When the (10-10) surface of Be<sub>2</sub>Re (P6<sub>3</sub>/mmc) (7.5 Å film) is calculated with PET-OMat-S (machine-learned potential), the E<sub>surf</sub> is 3.56 J/m2. We ran r2SCAN meta-GGA on the (100) surface of Ba<sub>3</sub>In<sub>2</sub>Ge<sub>2</sub> (Immm) (4.5 Å film) and found that its E<sub>surf</sub> is 0.61 J/m2.